First-principles data

- KAgO (space group I4/mmm): HSE06 hybrid DFT calculated direct band gap 2.97 eV
- CsLiBe2Cl6 (cesium lithium beryllium chloride) (space group P1): HSE06 hybrid DFT calculated direct band gap 7.56 eV
- CaBeC2O6 (space group C2): HSE06 hybrid DFT calculated direct band gap 7.60 eV
- NaAgF2 (sodium silver fluoride) (space group R-3m): HSE06 hybrid DFT calculated direct band gap 5.06 eV